DFT results

Formula, Symmetry, System, Functional, Remark, ΔHf [eV atom⁻¹], experimental value
Ba3V1.3Nb0.7O8, R-3m, random alloy, r²SCAN, -, -3.15, -
monoclinic Al2O15Ti7, C2/m, -, r²SCAN, -, -3.26, -
SrHf0.25Ru0.75O3, I4/mcm, random alloy, r²SCAN, "The cell didn't keep the structure that is given, since the atoms of one kind of site moved 0.23 Å together, so its values are those of a distorted form", -2.45, -
ZnTi3N2, P63/mmc, -, r²SCAN, -, -1.40, -
Ti0.75V2.25B4, Immm, random alloy, r²SCAN, -, -0.91, -
Ni0.75Mn0.25WO4, P2/c, random alloy, r2SCAN+U, -, -2.02, -
MgxCa1−xS (x = 0.492), Fm-3m, random alloy, r²SCAN, -, -2.03, -
GaP1−xAsx (x = 0.364), F-43m, random alloy, r²SCAN, -, -0.49, -
tetragonal Mg5Se4Te, I-4m2, -, r2SCAN+rVV10, -, -1.35, -
Ba(MgxAg1−x)2Ge2 (x = 0.25), I4/mmm, random alloy, r²SCAN, -, -0.41, -
Cu2HgSnTe2S2, I-42m, random alloy, r2SCAN+rVV10, -, -0.24, -
MgMoxCr1−xO4 (x = 0.5), C2/m, random alloy, r²SCAN, -, -2.37, -
GaSe1−xSx (x = 0.896), P63/mmc, random alloy, r2SCAN+rVV10, -, -0.76, -
Pt3AlO8, R-3m, -, r2SCAN+rVV10, -, -1.05, -
Pt2Si0.75Sn2.25, P63/mmc, random alloy, r²SCAN, -, -0.47, -
Ta2V0.75Cr0.25O6, P42/mnm, random alloy, r2SCAN+U, -, -3.00, -
MnxSc1−xCoSi (x = 0.5), Pnma, random alloy, r²SCAN, -, -0.58, -
rhombohedral Al2N3Ti5, R-3m, -, r²SCAN, -, -1.42, -
rhombohedral AlBiO3, R-3, -, r2SCAN+rVV10, -, -2.31, -
monoclinic Cl5GeNaSn, C2/c, -, r2SCAN+rVV10, -, -1.30, -
Sb2S1.5Se1.5, Pnma, random alloy, r2SCAN+rVV10, -, -0.30, -
HfxZr1−xO2 (x = 0.9), Pbca, random alloy, r²SCAN, -, -3.78, -
tetragonal BaPt2S3, P41212, -, r²SCAN, -, -1.17, -
orthorhombic LaNiO3, Pnma, -, r²SCAN, -, -2.49, -
trigonal BiSiTe3, P-31m, -, r2SCAN+rVV10, -, -0.22, -
rock salt PbSe, Fm-3m, -, r2SCAN+rVV10, -, -0.67, formation enthalpy = -102.9 kJ/mol (298 K)
orthorhombic SSe3SnZr, Pmn21, -, r2SCAN+rVV10, -, -0.97, -
Ta3BGa, P4/mbm, random alloy, r²SCAN, -, -0.45, -
gurimite (Ba3O8V2), -, -, r²SCAN, -, -3.15, -
Cu0.875Ag0.125AlSe2, I-42d, random alloy, r²SCAN, -, -0.75, -
tetragonal C4Ta3Zr, I4/mmm, -, r²SCAN, -, -0.78, -
ScMnAl, Imma, -, r²SCAN, -, -0.40, -